{"formula": "NaBaTiBiO₆", "sg": "F4̄3m, No. 216", "xc": "PBE", "shear modulus (Hill average) [GPa]": 74.47, "Young's modulus (Hill average) [GPa]": 188.2, "elastic constant C11 [GPa]": 257.0, "elastic constant C12 [GPa]": 70.36, "elastic constant C44 [GPa]": 64.02}
{"formula": "HfSnO4", "sg": "Cmmm", "xc": "PBEsol", "shear modulus (Hill average) [GPa]": 97.05, "Young's modulus (Hill average) [GPa]": 252.1}